| Formula | Case | Theory | Remark | ¹⁷O quadrupole coupling constant (C_Q) [MHz] | η (EFG) |
|---|---|---|---|---|---|
| a-InGaZnO₄ at a low density of 5.24 g/cm³ | O atom (neighbours Ga at 1.84 Å (which has 4 O), Ga at 1.85 Å (4 O), In at 2.16 Å (5 O); 2.94 Å from the defect) at an O vacancy (charge 0; the missing O was bonded to 2 Ga and 1 Zn; nearest metals Zn at 1.4 Å, Ga at 1.7 Å, Ga at 2.8 Å, Ga at 3.6 Å and In at 3.7 Å) | HSE06 on r²SCAN geometries | such values missed their lab check; a learned potential made the glass | 5.89 | 0.43 |